Simulation summary

Calculations on the gas-phase reaction Al(CH3CH(CH2)CH3)2(Me-amd) → Al(CH3CH(CH2)CH3)(Me-amd)(CH2) + CH3CHCH3 (Me-amd: N,N'-dimethylacetamidinate) with rev-vdW-DF2//PBE0-D3(BJ) (remark: not checked against measurements) yield a reaction enthalpy at 298 K of 330.4 kJ/mol.
With CCSD(T)//ωB97X-D3(BJ), we obtain for the formation of AlH(SiCl2CH3)(CH3) from AlH(CH3)2 and SiCl2 via gas-phase insertion a reaction enthalpy at 298 K of -152.1 kJ/mol.
With RPBE//PBE0-D3(BJ), we obtain for the gas-phase reaction SiCl(CH3)3 → SiCl(CH3)2 + CH3 (remark: not checked against measurements) a reaction enthalpy at 298 K of 338.5 kJ/mol.
Calculations on the gas-phase silylation InCl3 + SiHCl3 → In(SiCl3)Cl2 + HCl with ωB97M-V//ωB97X-D3(BJ) (remark: not checked against measurements) yield a reaction enthalpy at 298 K of 69.2 kJ/mol, a Gibbs energy of reaction at 100 °C and 1 bar of 72.3 kJ/mol, a Gibbs energy of reaction at 200 °C and 1 bar of 74.0 kJ/mol, a Gibbs energy of reaction at 300 °C and 1 bar of 75.8 kJ/mol and a Gibbs energy of reaction at 400 °C and 1 bar of 77.5 kJ/mol.
Calculations on the gas-phase reaction Al(N(CH3)2)F2 → Al(CH3NCH2)F + HF with RPBE//PBE0-D3(BJ) (remark: not checked against measurements) yield a reaction enthalpy at 298 K of 323.9 kJ/mol.
Calculations on the gas-phase protolysis Mo(N(CH3)2)4 + CH3OH → Mo(N(CH3)2)3(CH3O) + HN(CH3)2 with PBE0-D3(BJ)//ωB97X-D3(BJ) (remark: the same calculation in ωB97M-V missed its lab check on transition metals' reaction enthalpies) yield a reaction enthalpy at 298 K of -12.5 kJ/mol.
Calculations on the vapor-phase exchange reaction of MoOCl3 with SiH3N(CH3)2 yielding MoO(N(CH3)2)Cl2 + SiH3Cl with r2SCAN-D4//ωB97X-D3(BJ) (remark: not checked against measurements) yield a reaction enthalpy at 298 K of -45.3 kJ/mol.
With optB88-vdW//PBE0-D3(BJ), we obtain for the gas-phase reaction CH3C(CH3)NH → CH3C(CH3)N + H (remark: not checked against measurements) a reaction enthalpy at 298 K of 370.1 kJ/mol.
With PBE0-D3(BJ)//ωB97X-D3(BJ), we obtain for the homogeneous gas reaction in which AlH(CH3)2 and Al(C2H5)3 swap ligands to yield Al(C2H5)(CH3)2 and AlH(C2H5)2 (remark: not checked against measurements) a reaction enthalpy at 298 K of 0.1 kJ/mol.
Calculations on the gas-phase reaction Mg(hfac)2 + H2O → Mg(OH)(hfac) + Hhfac (hfac: hexafluoroacetylacetonato) with ωB97M-V//PBE0-D3(BJ) (remark: not checked against measurements) yield a reaction enthalpy at 298 K of 157.4 kJ/mol, a Gibbs energy of reaction at 298 K and 1 bar of 137 kJ/mol, a Gibbs energy of reaction at 500 K and 1 bar of 120 kJ/mol and a Gibbs energy of reaction at 700 K and 1 bar of 103 kJ/mol.
Calculations on the homogeneous gas-phase ligand metathesis Al(CH3)2Cl + SiH3N(CH3)2 → Al(N(CH3)2)(CH3)Cl + SiH3CH3 with ωB97M-V//ωB97X-D3(BJ) (remark: not checked against measurements) yield a reaction enthalpy at 298 K of -42.2 kJ/mol, a Gibbs energy of reaction at 100 °C and 1 bar of -32.9 kJ/mol, a Gibbs energy of reaction at 200 °C and 1 bar of -30.7 kJ/mol, a Gibbs energy of reaction at 300 °C and 1 bar of -28.4 kJ/mol and a Gibbs energy of reaction at 400 °C and 1 bar of -26.1 kJ/mol.
Calculations on the gas-phase reaction SiCl3OC(CH3)(CHC(CH3)(O)) → SiCl3OC(CH3)(CHC(CH2)(O)) + H with ωB97M(2)//PBE0-D3(BJ) (remark: not checked against measurements) yield a reaction enthalpy at 298 K of 389.4 kJ/mol.
With PBE0-D3(BJ)//ωB97X-D3(BJ), we obtain for the gas-phase oxidative addition of HCl to NiCl2 to form NiHCl3 (remark: the same calculation in ωB97M-V missed its lab check on transition metals' reaction enthalpies; a species has a lower, rearranged form) a reaction enthalpy at 298 K of 206.7 kJ/mol.
With PW6B95-D3(BJ)//ωB97X-D3(BJ), we obtain for the gas-phase silylation SiH(N(CH3)2)3 + SiH4 → CH3N(CH3)SiH(SiH3)N(CH3)CH3 + HN(CH3)2 (remark: not checked against measurements) a reaction enthalpy at 298 K of 76.7 kJ/mol.
Calculations on the gas-phase reaction Mg(NHMe)2 → MgH(NHMe) + HN=CH2 with r2SCAN-D4//PBE0-D3(BJ) (remark: not checked against measurements) yield a reaction enthalpy at 298 K of 154.0 kJ/mol.
Calculations on the gas-phase reaction Al(OMe)3 + H2S → Al(OMe)2(SH) + MeOH with ωB97M(2)//PBE0-D3(BJ) (remark: not checked against measurements) yield a reaction enthalpy at 298 K of 21.4 kJ/mol.
Calculations on the gas-phase reaction cyclo[C(CHCH2)CHCHCHCHCH] → cyclo[C(CCH)CHCHCHCHCH] + H2 with PBE0-D3(BJ) (remark: not checked against measurements) yield a reaction enthalpy at 298 K of 193.9 kJ/mol and a reaction entropy at 298 K and 1 bar of 117 J/(mol K).
With ωB97M-V//PBE0-D3(BJ), we obtain for the gas-phase reaction GaH2(iBu) → GaH + isobutane (remark: not checked against measurements) a reaction enthalpy at 298 K of 40.5 kJ/mol, a Gibbs energy of reaction at 298 K and 1 bar of 2 kJ/mol, a Gibbs energy of reaction at 500 K and 1 bar of -25 kJ/mol and a Gibbs energy of reaction at 700 K and 1 bar of -50 kJ/mol.
Calculations on the gas-phase reaction Mo(OtBu)4 → Mo(OH)(OtBu)3 + Me2C=CH2 with ωB97M(2)//PBE0-D3(BJ) (remark: not checked against measurements; a ground state's spin is unsure) yield a reaction enthalpy at 298 K of 85.1 kJ/mol.
With RPBE//PBE0-D3(BJ), we obtain for the gas-phase reaction CHCCHCCHCHO → CHCCCCHCHO + H (remark: not checked against measurements) a reaction enthalpy at 298 K of 296.3 kJ/mol.
With r2SCAN-D4//PBE0-D3(BJ), we obtain for the gas-phase reaction MoI4 + SiH4 → MoHI3 + SiH3I (remark: not checked against measurements) a reaction enthalpy at 298 K of 63.7 kJ/mol.
Calculations on the gas-phase reaction Si(vinyl)(OMe)3 → SiH(OMe)3 + C2H2 with ωB97M(2)//PBE0-D3(BJ) (remark: not checked against measurements) yield a reaction enthalpy at 298 K of 182.9 kJ/mol.
Calculations on the gas-phase oxygen atom transfer reaction MoOCl3 + CO → MoCl3 + CO2 with PBE0-D3(BJ)//ωB97X-D3(BJ) (remark: the same calculation in ωB97M-V missed its lab check on transition metals' reaction enthalpies) yield a reaction enthalpy at 298 K of 8.1 kJ/mol.
With PBE0-D3(BJ)//ωB97X-D3(BJ), we obtain for the gas-phase reaction CoCp(CO) + Si(OH)(CH3)(OSiH3)2 → CoH(OSi(CH3)(OSiH3)2)Cp(CO) (second reactant: a molecular model of a silanol beside a methyl; surface modeled: a low-k organosilicate) (remark: not checked against measurements) a reaction enthalpy at 298 K of 26.5 kJ/mol.
With ωB97M-V//PBE0-D3(BJ), we obtain for the gas-phase reaction SeBr2 + H2O → SeBr(OH) + HBr (remark: not checked against measurements) a reaction enthalpy at 298 K of 59.7 kJ/mol, a Gibbs energy of reaction at 298 K and 1 bar of 59 kJ/mol, a Gibbs energy of reaction at 500 K and 1 bar of 58 kJ/mol and a Gibbs energy of reaction at 700 K and 1 bar of 56 kJ/mol.
Calculations on the gas-phase reaction AlH2(NEt2) → AlH + HNEt2 with ωB97M-V//PBE0-D3(BJ) (remark: not checked against measurements) yield a reaction enthalpy at 298 K of 201.7 kJ/mol, a Gibbs energy of reaction at 298 K and 1 bar of 158 kJ/mol, a Gibbs energy of reaction at 500 K and 1 bar of 128 kJ/mol and a Gibbs energy of reaction at 700 K and 1 bar of 100 kJ/mol.
With r2SCAN-D4//ωB97X-D3(BJ), we obtain for the gas-phase reaction MoO2Br2 + Si(OSiH3)3 → MoOBr2 + Si(O)(OSiH3)3 (second reactant: a molecular model of an E′ centre, which is a threefold Si with an unpaired electron; surface modeled: silica) (remark: not checked against measurements; the pair has a much lower bound form, so the molecule may stay on the site instead) a reaction enthalpy at 298 K of 129.3 kJ/mol.
With CCSD(T)//PBE0-D3(BJ), we obtain for the gas-phase reaction AsH2(tBu) + NH3 → AsH2(NH2) + isobutane (remark: not checked against measurements) a reaction enthalpy at 298 K of 20.6 kJ/mol.
With optB88-vdW//PBE0-D3(BJ), we obtain for the gas-phase reaction Sc(MeCp)3 → ScH(MeCp)2 + cyclo[C(CH2)CHCHCHCH] (remark: not checked against measurements) a reaction enthalpy at 298 K of 214.6 kJ/mol.
Calculations on the gas-phase reaction WOI2 → WOI + I with RPBE//PBE0-D3(BJ) (remark: not checked against measurements) yield a reaction enthalpy at 298 K of 298.1 kJ/mol.
Calculations on the gas-phase reaction MgH2 + NH3 → MgH(NH2) + H2 with ωB97M(2)//PBE0-D3(BJ) (remark: not checked against measurements) yield a reaction enthalpy at 298 K of -45.2 kJ/mol.
With r2SCAN-D4//PBE0-D3(BJ), we obtain for the gas-phase reaction GeH3(NCO) → GeH2 + HNCO (remark: not checked against measurements) a reaction enthalpy at 298 K of 196.4 kJ/mol.